At the r2SCAN+U level, K2Pu2O7 [P21/m] shows a mean Bader basin volume (K) of 18.9 Å³, a mean Bader basin volume (Pu) of 14.3 Å³ and a mean Bader basin volume (O) of 15.6 Å³.
According to r2SCAN meta-GGA, VMn3Rh4 [Pmmm, no. 47] has a magnetisation of 1.48 T and a spin polarisation at Fermi level of 57 %.
At the r2SCAN+rVV10 level, C13H18N2O3 [P21, no. 4] shows a volume of 8.8 Å³/atom.
According to r2SCAN meta-GGA, ZrPtZn [Pnma, no. 62] has a formation energy of -0.88 eV/atom.
At the r2SCAN meta-GGA level, Pd2SbO6 [P42/mnm, no. 136] shows a colour CIELAB (L*) of 55, a colour CIELAB (a*) of 0.00, a colour CIELAB (b*) of -12 and a colour CIELAB (C*) of 12.
According to r2SCAN meta-GGA, V12FeAl3 [Pmmm, no. 47] has a net magnetic moment of 0.14 μB/atom.
According to r2SCAN meta-GGA, VFeRhIr [I-4m2, no. 119] has a states at the Fermi level per eV per atom of its element (V 3d) of 0.92, a states at the Fermi level per eV per atom of its element (Fe 3d) of 0.66, a states at the Fermi level per eV per atom of its element (Rh 4d) of 0.49 and a states at the Fermi level per eV per atom of its element (Ir 5d) of 0.51.
According to r2SCAN meta-GGA, ordered Zr0.75Ti0.25Rh [P4/mmm, no. 123] has a states at the Fermi level of 1.20 per eV per atom.
According to r2SCAN meta-GGA, Tl2YNpO8 [Cmmm, no. 65] has an energy above hull of 76 meV/atom, a cohesive energy of 5.03 eV/atom, a density of 7.99 g/cm³ and a formation energy with spin-orbit coupling of -2.094 eV/atom.
At the r2SCAN+U level, Ag3FeO4 [I-42m, no. 121] shows a field gradient Vzz (Fe) of 1.57 ×10²¹ V/m², a field gradient's asymmetry (Fe) of 0.00, a field gradient Vzz (O) of 1.98 ×10²¹ V/m², a field gradient's asymmetry (O) of 0.53, a quadrupole coupling size (O) of 1.22 MHz and a highest NQR line (O) of 0.349 MHz.
According to HSE06 hybrid DFT, Cs2AgP [Cmcm, no. 63] has a calculated least direct gap of 1.58 eV and a calculated band gap with spin-orbit coupling of 1.57 eV.
At the r2SCAN+U level, Mg30CoVO32 [P4/mmm, no. 123] shows a quadrupole coupling size (V) of 0.058 MHz and a highest NQR line (V) of 0.012 MHz.
At the r2SCAN meta-GGA level, LaRh3Sn2 [Imma, no. 74] shows a resistivity times mean free path along worst axis of 81.1 ×10⁻¹⁶ Ω m².
According to r2SCAN+rVV10, Mn3GeS7 [P1, no. 1] has a bulk over shear modulus of 1.69, a longitudinal sound speed of 4.01 km/s, a transverse sound speed of 2.31 km/s, a mean sound speed of 2.56 km/s, a Debye temperature of 278 K and a minimum lattice thermal conductivity of 0.64 W/(m K).
According to r2SCAN meta-GGA, Pd2PtAu [R-3m, no. 166] has a colour CIELAB (L*) of 86, a colour CIELAB (a*) of 0.00, a colour CIELAB (b*) of 2 and a colour CIELAB (C*) of 2.
At the r2SCAN meta-GGA level, Fe3Co4Ge2 [P-3m1, no. 164] shows a mean Bader charge (Fe) of 0.32 e, a mean Bader charge (Co) of -0.16 e and a mean Bader charge (Ge) of -0.17 e.